Ga<sub>4</sub>NP<sub>2</sub>As (Pmm2) by LDA → average volume per atom 17.8 Å³/atom